Task: estimate the ωB97M-V/SMD//B3LYP-D4 result for the second transition state (TS2) in the mechanism by which HF cleaves the Si–O bond of Si(OH)3-OSiH3 (a cluster representing SiO2) in water (no further explicit waters, etchant at 1 mol/L, associative path; at this point: Si-O breaks and H transfer).
Answer: Si-O Wiberg bond order (bond to the leaving group) 0.40, IAO charge on the central Si atom 1.96 e and IAO partial charge of the leaving oxygen atom -0.96 e

Task: estimate the ωB97M-V/SMD//B3LYP-D4 result for the TS1 structure on the aqueous-phase pathway for Si–O scission of Si(OSiH3)2F-OSiH3 (a molecular model of SiO2) by the H2F3⁻ anion (3 further explicit waters, etchant at 1 mol/L, associative path; at this point: Si-F forms and H transfer).
Answer: Si-O Wiberg bond order (bond to the leaving group) 0.70, IAO charge on the central Si atom 1.96 e, IAO partial charge of the leaving oxygen atom -1.01 e and forming-bond Si–F Wiberg index 0.18

Q: What does ωB97M-V/SMD//B3LYP-D4 give for the first intermediate in the aqueous cleavage of the Si-O bond of SiF2-O in the ring SiF2O(SiH2O) (a cluster model of strained SiO2) by HF (3 further explicit waters, etchant at 1 mol/L, associative path; at this point: adduct)?
A: The Si-O Wiberg bond order (bond to the leaving group) is 0.44, the IAO charge on the central Si atom is 1.98 e and the IAO partial charge of the leaving oxygen atom is -0.97 e.

Task: estimate the ωB97M-V/SMD//B3LYP-D4 result for the second transition state (TS2) in the mechanism by which H3PO4 cleaves the Si–O bond of SiF3-OSi(OSiH3)3 (a cluster representing SiO2) in water (3 further explicit waters, etchant at 1 mol/L, associative path; at this point: H transfer).
Answer: Si-O Wiberg bond order (bond to the leaving group) 0.45, IAO charge on the central Si atom 2.04 e and IAO partial charge of the leaving oxygen atom -0.90 e

Task: estimate the ωB97M-V/SMD//B3LYP-D4 result for the second transition state in the aqueous cleavage of the Si-O bond of Si(CH3)2(OH)-OSiH3 (a cluster model of a low-k organosilicate) by water (3 further explicit waters, in pure water, associative path; at this point: Si-O breaks and 2 H transfers).
Answer: Si-O Wiberg bond order (bond to the leaving group) 0.37, IAO charge on the central Si atom 1.65 e and IAO partial charge of the leaving oxygen atom -1.01 e

Q: What does ωB97M-V/SMD//B3LYP-D4 give for the third transition state in the aqueous cleavage of the Si-O bond of SiF3-OB(OH)3⁻ (a cluster model of borosilicate glass) by HF (3 further explicit waters, etchant at 1 mol/L, associative path; at this point: Si-O forms)?
A: The Si-O Wiberg bond order (bond to the leaving group) is 0.58, the IAO charge on the central Si atom is 2.05 e, the IAO partial charge of the leaving oxygen atom is -0.76 e and the forming-bond Si–O Wiberg index is 0.06.

Q: What does ωB97M-V/SMD//B3LYP-D4 give for the first activated complex in the rupture of the Si–O linkage of Si(OH)3-OSi(OH)F2 (cluster representing SiO2) by H2O with the participation of H3PO4 in the aqueous phase (3 further explicit waters, etchant at 1 mol/L, associative path; at this point: Si-O forms)?
A: The Si-O Wiberg bond order (bond to the leaving group) is 0.60, the IAO charge on the central Si atom is 1.91 e, the IAO partial charge of the leaving oxygen atom is -1.03 e and the forming-bond Si–O Wiberg index is 0.24.

Q: What does ωB97M-V/SMD//B3LYP-D4 give for the first intermediate in the aqueous cleavage of the Si-O bond of SiF3-OSi(NH2)3 (a cluster model of silicon oxynitride) by OH⁻ (3 further explicit waters, etchant at 1 mol/L, associative path; at this point: adduct)?
A: The Si-O Wiberg bond order (bond to the leaving group) is 0.72, the IAO charge on the central Si atom is 2.03 e and the IAO partial charge of the leaving oxygen atom is -1.02 e.

Q: What does ωB97M-V/SMD//B3LYP-D4 give for the third transition state in the aqueous cleavage of the Si-O bond of Si(OH)3-OAl(OH)2(H2O) (a cluster model of a silicate of Al) by HF2⁻ (3 further explicit waters, etchant at 1 mol/L, associative path; at this point: Si-O breaks)?
A: The Si-O Wiberg bond order (bond to the leaving group) is 0.22, the IAO charge on the central Si atom is 1.94 e and the IAO partial charge of the leaving oxygen atom is -0.92 e.

Task: estimate the ωB97M-V/SMD//B3LYP-D4 result for the third transition state in the aqueous cleavage of the Si-O bond of Si(OH)2F-OSi(OH)3 (a cluster model of SiO2) by water (helped by H3PO4) (3 further explicit waters, etchant at 1 mol/L, associative path; at this point: Si-O breaks).
Answer: Si-O Wiberg bond order (bond to the leaving group) 0.21, IAO charge on the central Si atom 1.97 e and IAO partial charge of the leaving oxygen atom -0.88 e

Task: estimate the ωB97M-V/SMD//B3LYP-D4 result for the intermediate in the aqueous cleavage of the Si-O bond of Si(OH)3-OSi(OH)3 (a cluster model of SiO2) by H3PO4 with H3O⁺ (3 further explicit waters, etchant at 1 mol/L, its parts already together, associative path; at this point: adduct).
Answer: Si-O Wiberg bond order (bond to the leaving group) 0.67, IAO charge on the central Si atom 1.90 e and IAO partial charge of the leaving oxygen atom -1.02 e

Task: estimate the ωB97M-V/SMD//B3LYP-D4 result for the first intermediate in the cleavage of the Si–O bond of the SiO2 cluster model SiF3-OSi(OSiH3)3 by HF2⁻ in water (3 further explicit waters, etchant at 1 mol/L, associative path; at this point: adduct).
Answer: Si-O Wiberg bond order (bond to the leaving group) 0.67, IAO charge on the central Si atom 2.05 e and IAO partial charge of the leaving oxygen atom -1.01 e